Computed values

r2SCAN run on bulk GaN (P63mc) in which boron occupies 6.25% of the gallium positions (impurity density 2.7×10²¹ cm⁻³), periodic array of neutral dopants, at the undoped r2SCAN lattice, site symmetry 3m (remark: not checked against measurements) finished: avg. NN bond length at the B atom = 1.703 Å, minimum nearest-neighbor bond length d_min of B = 1.633 Å, largest distance from B to a nearest neighbor = 1.726 Å, deviation of the boron position from the ideal site = 0.05 Å, ⟨dNN⟩ of the replaced atom in the pure host = 1.948 Å